1. baddeleyite-type HfO2, Nb substitutional on Hf next to an Y substitutional on Hf, in its lowest form at each charge: DD-r²SCAN (remark: the supercell may bias an open shell's anisotropy; not checked against measurements) min eig(Pij), elastic dipole tensor, q = +1, EF − E_VBM = 0 (positive for expansion) 2.4 eV, second-largest principal value of the elastic dipole tensor Pij at q = +1 with the Fermi level at the valence band edge (positive sign for expansion) 4.9 eV, largest principal value of the elastic dipole tensor in charge state +1 with the Fermi level at the VBM (positive for lattice expansion) 6.9 eV
2. N2OSi2 (space group Cmc2_1), diffusion of interstitial Co, path: the lowest for long-range travel along one line, charge 0: DFT (PBEsol) (remark: a rival form or path lies close; not checked against measurements) migration volume (positive if pressure raises the barrier) -0.4 Å3
3. the gas-phase ligand exchange ZrCl4 + SiF4 → ZrCl3F + SiClF3: ωB97M-V//ωB97X-D3(BJ) Eckart tunnelling factor κ at 100 °C for the highest TS 1, Eckart tunnelling factor κ at 200 °C for the highest TS 1, Eckart tunnelling factor κ at 300 °C for the highest TS 1, Eckart tunnelling factor κ at 400 °C for the highest TS 1
4. amorphous In-Ga-Zn oxide (In:Ga:Zn = 2:1:2), Zn atom (bonded to 4 O and 1 H; to 4 O without the defect; 2.12 Å from the defect) at an O vacancy with one H 2.1 Å away (charge -1; as H on metal; the missing O was bonded to 3 In and 1 Zn; the metals nearest to the vacant site are Zn at 1.7 Å, In at 1.7 Å, In at 2.1 Å, In at 2.6 Å and Zn at 3.6 Å): LAK on r²SCAN geometries (remark: such values missed their lab check; a learned potential made the glass; it may ionize in a larger cell; metals trap two of the electrons, and in HSE06 such forms are almost never as stable as charge +1) C_Q(⁶⁷Zn) 19.1 MHz
5. neutral aqueous hydrolysis of Si(OH)3-F at the Si–F bond, 1 further explicit water, in pure water, associative path: PBE0-D3(BJ)/SMD//B3LYP-D4 (remark: this method missed its lab check; in ωB97M-V/SMD it lies below a neighboring minimum, so is no barrier from that side) first transition-state free energy referenced to the reactants at infinite separation (silicon–oxygen bond formation, 25 °C) 36.9 kJ mol⁻¹
6. anatase TiO2 with 1 Dy for Ti and 1 F for O in 16 formula units, lowest arrangement found, stress-free, space group P1, the ideal anatase cell's axes a ≤ b: DFT-LDA (remark: not checked against measurements; functionals give different space groups; includes local shifts around the defects) average Ti polar off-centering along a 0.004 Å, polar displacement parallel to b averaged over titanium sites 0.002 Å, polar displacement parallel to c averaged over titanium sites 0.023 Å
7. gas-phase oxidative addition WCp2 + GeH4 → WH(GeH3)Cp2: transition-state theory with Eckart tunneling on PW6B95-D3(BJ)//ωB97X-D3(BJ) (remark: the same calculation in ωB97M-V missed its lab check on rates; spin-contaminated; needs a change of spin, so may be far slower; another path, which needs no crossing of spins, may set the rate; may be far slower at low pressure; strong spin-orbit coupling is left out) base-10 logarithm of the bimolecular rate constant in cm³ molecule⁻¹ s⁻¹ for the singlet path at 100 °C in the high-pressure limit -15.4, base-10 logarithm of the bimolecular rate constant in cm³ molecule⁻¹ s⁻¹ for the singlet path at 200 °C in the high-pressure limit -14.8, base-10 logarithm of the bimolecular rate constant in cm³ molecule⁻¹ s⁻¹ for the singlet path at 300 °C in the high-pressure limit -14.4, base-10 logarithm of the bimolecular rate constant in cm³ molecule⁻¹ s⁻¹ for the singlet path at 400 °C in the high-pressure limit -14.1
8. magnesium oxide MgO, vanadium substitutional on Mg, net spin 0 μB at charge +3 and 1 μB at charge +2: HISS (remark: such values missed their lab check) vertical emission energy for radiative capture of an electron by the defect in charge state +3 6.13 eV, vertical excitation energy from the VBM to the defect level, initial charge state +3 1.68 eV
9. amorphous indium gallium zinc oxide with an atomic ratio of In:Ga:Zn = 1:4:1, Ga atom (bonded to 5 O; 3.08 Å from the defect) at interstitial H (charge -1; as H on metal; nearest metals Ga at 1.6 Å, Zn at 2.7 Å, Ga at 3.1 Å, Ga at 3.2 Å and Zn at 3.3 Å): r2SCAN meta-GGA (remark: such values missed their lab check; a learned potential made the glass; usually not the lowest form at this charge) nuclear quadrupole coupling constant C_Q of ⁷¹Ga -15.3 MHz, ηQ 0.72
10. Sn diffusion along the coincidence interface of Cu(111) with Al-terminated α-Al2O3(0001), matched at 13:4 surface cells, rotated by 13.9°, Al2O3 strained by -4.2% and -4.2%: r2SCAN meta-GGA (remark: this method missed its lab check; an idealized interface; the cell's two interfaces act on each other across the thin layer) energy of substitutional Sn relative to the lowest-energy Sn configuration there 0.26 eV
11. copper substituting for scandium at the coincidence interface of Al3Sc(111) with N-terminated wurtzite-type AlN(000-1), one solute atom per 1.16 nm², matched at 4:13 surface cells, rotated by 13.9°, AlN strained by 3.2% and 3.2%: DFT (PBEsol) (remark: not checked against measurements; an idealized interface, with no sites tried inside the AlN) energy of the solute at its most stable segregation site minus that on a substitutional site in bulk Al3Sc -1.49 eV
12. HfF4 (100), reaction Hf* + 4 F* + 3 H2O(g) → Hf vacancy + HfF(OH)3(g) + 3 HF(g) at a top Hf atom (originally bonded to 6 F), 1.52 nm² cell: r²SCAN+rVV10 (remark: this method missed its lab check on which materials etch) overall reaction energy per removed atom 5.26 eV